Calculated properties

| Compound | Symmetry | Case | Method | Remark | Result |
|---|---|---|---|---|---|
| atomic I adsorbed on Co/Si-terminated CoSi2(110) | - | - | rev-vdW-DF2 | - | shortest bond from adsorbate I to surface Co 2.65 Å; shortest bond from adsorbate I to surface Si 2.70 Å |
| bixbyite In₂O₃ | - | O-site Se, net spin 0 μB at charge +4 and 1 μB at charge +3 | HISS | it has rearranged away from the named sites; one charge is never the lowest (negative U); from an extrapolated curve; such barriers missed their lab check, and real ones can be far lower | classical capture barrier from the configuration-coordinate curves (electron capture at charge +4) 0.20 eV; Marcus capture barrier (electron capture at charge +4) 0.18 eV |
| Ge | Fd3̄m | As_Ge at the perfect screw dislocation, Burgers vector 1/2⟨110⟩, line along ⟨110⟩, core structure: glide set, reconstructed with a double period, one defect per 16.1 Å of line | r2SCAN | this method missed its lab check in Si; the clean core has a lower form, which was corrected for | binding energy to the dislocation (positive if they attract, charge +1) 0.14 eV |
| CO₂ on GaN(0001) terminated by a 3:1 mix of NH₂ and NH₃ on the top Ga atoms | - | coverage 0.95 per nm², intact | ωB97M-V//r²SCAN+rVV10 | not checked against measurements; the slab has an unscreened polarization field; at best metastable, as a reacted form is lower in r2SCAN+rVV10 | adsorption energy (negative if bound) -0.23 eV |
| a-In-Ti-O (In:Ti = 5:1) containing an H_i defect | - | 155-atom sample no. 1 | r²SCAN + transition-state theory | a learned potential made the glass; not checked against measurements | ratio of the proton's diffusivity to the deuteron's (at 100 °C) 4.0; ratio of the proton's diffusivity to the deuteron's (at 200 °C) 2.7; ratio of the proton's diffusivity to the deuteron's (at 300 °C) 2.3; ratio of the proton's diffusivity to the deuteron's (at 400 °C) 2.0 |
| diffusion of the pair of substitutional Mg and a vacancy on Al sites along the coincidence interface of Al3Sc(111) with O-terminated α-quartz SiO2(0001) | - | matched at 3:4 surface cells, rotated by 30°, SiO2 strained by 1.7% and 1.7% | RPBE | the same calculation in r2SCAN missed its lab check; an idealized interface; a lower structure may exist | segregation energy from the same defect in bulk Al3Sc (negative if bound) -2.86 eV |
| amorphous Ga-Zn oxide (Ga:Zn = 5:1) | - | O atom (bonded to 3 Ga; 2.74 Å from the defect) at interstitial H (charge +1; as a hydroxyl; nearest metals Ga at 2.3 Å, Zn at 2.4 Å, Zn at 2.8 Å, Ga at 3.0 Å and Ga at 3.3 Å) | LAK on r²SCAN geometries | such values missed their lab check; a learned potential made the glass | quadrupole coupling C_Q of ¹⁷O 4.64 MHz |
| Rh | Fm3̄m | randomly distributed substitutional Br on Rh sites, 2.9 per 100 lattice sites, atoms at rest, averaged over directions | PBEsol + Kubo-Greenwood | - | residual resistivity 12.0 μΩ cm; residual resistivity per defect concentration 4.2 μΩ cm per % of sites |